Formula; Space group; Functional; Volume per atom [Å³/atom]
orthorhombic LaAgPt2In2; Cccm; DFT-PBEsol; 20.8